Computed values

r²SCAN run on hexagonal Ni3La7 (space group P6_3mc) finished: ρ = 6.68 g/cm3, formation energy ΔEcp relative to the most competing phases = -7 meV atom⁻¹, cohesive energy = 4.34 eV/atom, D(EF) = 0.95 per eV per atom
r²SCAN+U run on rhombohedral Mg2Fe2ZrTiP6O24 (space group R3) finished: ρ = 3.25 g/cm3, formation energy ΔEcp relative to the most competing phases = 12 meV atom⁻¹
r²SCAN run on orthorhombic AgY3N (space group Pnma) finished: ρ = 5.96 g/cm3, formation energy ΔEcp relative to the most competing phases = -5 meV atom⁻¹, cohesive energy = 4.92 eV/atom, D(EF) = 0.77 per eV per atom
r²SCAN run on cubic InEu3N (space group Pm-3m) finished: ρ = 7.49 g/cm3, formation energy ΔEcp relative to the most competing phases = 18 meV atom⁻¹, cohesive energy = 3.54 eV/atom, D(EF) = 2.23 per eV per atom
r²SCAN run on orthorhombic Rh2NdP (space group Cmcm) finished: ρ = 8.90 g/cm3, formation energy ΔEcp relative to the most competing phases = -7 meV atom⁻¹, D(EF) = 0.44 per eV per atom
r²SCAN run on rhombohedral GaZn3Li2 (space group R-3m) finished: ρ = 4.94 g/cm3, cohesive energy = 1.94 eV/atom, D(EF) = 0.265 per eV per atom
r²SCAN+rVV10 run on 2H-TaSe2 (space group P63/mmc) finished: ρ = 8.43 g/cm3 [measured: density 8.66 g/cm³ (2H)]
r²SCAN+rVV10 run on rutile (TiO2) finished: ρ = 4.28 g/cm3, cohesive energy = 6.91 eV/atom [measured: density 4.25 g/cm³ (rutile), cohesive energy 6.5805 eV per atom (rutile, 0 K)]
r²SCAN run on tetragonal Cd4TeSe3 (space group I-42m) finished: ρ = 5.57 g/cm3, formation energy ΔEcp relative to the most competing phases = 8 meV atom⁻¹, cohesive energy = 2.47 eV/atom
r²SCAN+rVV10 run on orthorhombic Ac2AsTe (space group Pmmn) finished: ρ = 7.76 g/cm3, formation energy ΔEcp relative to the most competing phases = 19 meV atom⁻¹, cohesive energy = 5.12 eV/atom, D(EF) = 0.33 per eV per atom
PBE0 run on monoclinic Ti8HgCa3F40 (space group Cm) finished: ρ = 2.95 g/cm3, formation energy ΔEcp relative to the most competing phases = 23 meV atom⁻¹
r²SCAN+rVV10 run on TlCuHfS3 (space group Cmcm) finished: ρ = 7.18 g/cm3, formation energy ΔEcp relative to the most competing phases = -74 meV atom⁻¹, cohesive energy = 4.91 eV/atom
r²SCAN run on trigonal Ga2ZnY3 (space group P-3m1) finished: ρ = 5.77 g/cm3, formation energy ΔEcp relative to the most competing phases = 56 meV atom⁻¹, cohesive energy = 3.84 eV/atom, D(EF) = 0.52 per eV per atom
r²SCAN+rVV10 run on AgHg2GaTe4 (space group I-42m) finished: ρ = 6.96 g/cm3, formation energy ΔEcp relative to the most competing phases = 2 meV atom⁻¹, cohesive energy = 2.42 eV/atom
r²SCAN+D4 run on trigonal Bi2Hf (space group P-3m1) finished: ρ = 11.44 g/cm3, D(EF) = 0.353 per eV per atom
optB86b-vdW run on trigonal Y2O2S finished: ρ = 4.93 g/cm3, formation energy ΔEcp relative to the most competing phases = -102 meV atom⁻¹ [measured: density 4.86 g/cm³]